At the r²SCAN level, an O atom (bonded to 2 In, 1 Ga and 1 Zn; 2.50 Å from the defect) at an O vacancy holding two H (charge +2; as one H on metal and a hydroxyl; the missing O was bonded to 4 In; nearest metals In at 2.3 Å, In at 2.3 Å, In at 2.3 Å, In at 2.6 Å and Ga at 3.6 Å) in a-InGaZnO4 (low density, 5.53 g/cc) (remark: such values missed their lab check; a learned potential made the glass) shows an oxygen-17 quadrupolar coupling C_Q of 3.10 MHz and an EFG tensor asymmetry of 0.10.
At the HSE06-D3(BJ)//r2SCAN+rVV10 level, the reaction La* + Cl* + HI(g) → LaI* + HCl(g) at a top La atom (originally bonded to 8 Cl) on (10-10) LaCl3 (lateral cell area of 1.96 nm²) (remark: not checked against measurements) shows a ligand-uptake reaction energy of -0.18 eV.
At the PBEsol on rescaled r2SCAN geometries level, the V_Ti–H complex in titanium nitride (space group Fm-3m) (nearest neighbors of H: 1 N) (remark: not checked against measurements) shows a vacancy trapping energy of interstitial hydrogen neglecting zero-point energy (positive when trapping is favorable) of 1.91 eV and a vacancy trap binding energy for the hydrogen interstitial (attraction positive, r2SCAN ZPVE included) of 1.87 eV.
According to PBE0-D3(BJ), the gas-phase reaction SnCl2(OiPr)2 → SnCl2(OiPr) + OiPr (remark: not checked against measurements) has an enthalpy of bond dissociation at 298 K of 290.5 kJ mol⁻¹ and an entropy of reaction at 298 K and 1 bar of 208 J/(mol K).
At the RPBE on r2SCAN+rVV10 geometries level, Ga/1H-WSe2 monolayer with one upper-face Se monovacancy (one Ga atom, no substrate) (remark: the same calculation in r2SCAN+rVV10 missed its lab check) shows an E_ads at the most favorable site, referenced to the isolated atom, positive for binding of 1.27 eV, an energy of the transition state for crossing the sheet, with the free atom as zero of 2.73 eV, an energy at the global minimum site vs. adatom on the pristine sheet of -1.08 eV and a relative energy of the pass-through transition state (zero: adatom on pristine sheet) of 2.92 eV.
At the GGA-PBEsol level, ruthenium (space group P6_3/mmc) ([0001] tensile deformation with full transverse and shear relaxation) (remark: the same calculation in r2SCAN missed its lab check; in r2SCAN an instability sets in before the peak) shows an ideal tensile strength σ_ideal at the first Cauchy stress maximum of 54.9 GPa.
At the PBEsol ΔSCF on r2SCAN+rVV10 geometries level, a C atom (in CH3In; bonded to 3 H and In) of reacted InMe3 (split into CH3In (on Si) and 2 × CH3 (on Si)) on bare Si(100), with buckled dimers (p(2×2)) (coverage 0.85 per nm²) (remark: its lab check passed, but had no case like this; other products may be lower) shows a binding energy E_b of the carbon 1s level with respect to the vacuum level of the surface without adsorbates (calibrated to one measured line) of 288.61 eV.
At the harmonic transition-state theory on RPBE//rev-vdW-DF2 level, the reaction 2 NH2* → NH3* + NH* on Hf/N-terminated HfN(100) (remark: the program warned about an electronic state) shows a log10(k_f/s⁻¹) at 200 °C, per site at unit coverages of 6.5, a log10(k_f/s⁻¹) at 300 °C, per site at unit coverages of 8.1 and a log10(k_f/s⁻¹) at 400 °C, per site at unit coverages of 9.2.
At the ωB97M-V/SMD//B3LYP-D4 level, hydrolytic cleavage of the silicon–germanium bond of the SiGe model compound SiH2(GeH3)-GeH3 by H2O in an aqueous medium (associative pathway in pure water, 3 extra explicit H2O) (remark: this method missed its lab check) shows an electronic energy of the reactant complex relative to the isolated reactants of -24.3 kJ mol⁻¹, a ΔE_elec of TS1 (Si–O formation, 2 H transfers) vs. separated reactants of 72.1 kJ mol⁻¹, a ΔE_el (separated reactants → INT1 adduct) of 70.9 kJ mol⁻¹, a ΔE_elec of the Si–Ge bond-breaking transition state TS2 vs. separated reactants of 72.8 kJ mol⁻¹, a relative electronic energy of the second intermediate (bond cleaved, new group at the center, separated reactants set to zero) of 59.2 kJ mol⁻¹ and a ΔE_el for separated reactants → TS3 (2 H transferred) of 77.6 kJ mol⁻¹.
At the transition-state theory on r2SCAN+rVV10 level, one Xe atom in densified vitreous SiO2 (diffusion bottleneck of a single cell, in an Si8O8 ring, centered 1.69 Å from the closest atom of the guest-free glass, closest contact d(Xe–O) = 2.70 Å) (remark: not checked against measurements; the glass is a bond-switching model; uncertain by an order of magnitude or more; a real film may be far more permeable) shows a log10 of that cell's dilute-gas permeability in mol/(m s Pa) at 25 °C of -84.2, a log10 of that cell's dilute-gas permeability in mol/(m s Pa) at 200 °C of -58.5, a log10 of that cell's dilute-gas permeability in mol/(m s Pa) at 400 °C of -45.5 and a log10 of that cell's dilute-gas permeability in mol/(m s Pa) at 900 °C of -32.3.
At the RPBE//rev-vdW-DF2 level, the reaction MoNCl2* → MoNCl* + Cl* on Mo/N-terminated β-Mo2N(001) (remark: this method puts whole depositions too far uphill) shows a reaction energy for separately adsorbed reactants and products of -0.14 eV.
According to B2GP-PLYP-D3(BJ)//ωB97X-D3(BJ), the reaction Cu(OH)(g) + e⁻ → Cu⁺(g) + OH(g) + 2e⁻ (remark: not checked against measurements) has a thermodynamic threshold energy at 0 K of 10.95 eV.